Computed values

formula	space group	case	theory	electron affinity [eV]
GeSiCSn(11$\bar{2}$0) slab	P3m1	3.7 Å thick film	DFT-LDA	4.3
yttrium orthotantalate(001) slab	P2$_1$	5.3 Å thick film	DFT (PBEsol)	1.1
yttrium scandium aluminum nitride YSc$_2$AlN$_4$	C2/m	(010) face, 8.0 Å thick film	DFT (PBEsol)	2.5
germanium disulphide(10$\bar{1}$1) slab	P3$_2$21	8.0 Å thick film	HSE06 hybrid DFT	5.3